Calculated properties

monoclinic K2ScSbTe4 (P2/m), neutral Sc-on-Sb antisite, supercell size: 32 atoms, reference: pure elements by hybrid DFT (HSE06) (remark: doubtful: it includes the strain energy of another functional's geometry) → formation enthalpy -3.51 eV
rhombohedral Rh3Cu3S8 (R-3m), neutral S monovacancy (next to 2 Cu and 2 Rh), supercell size: 28 atoms, reference: pure elements by r2SCAN+D3(BJ)+SOC (remark: doubtful: it includes the strain energy of another functional's geometry) → formation enthalpy 1.71 eV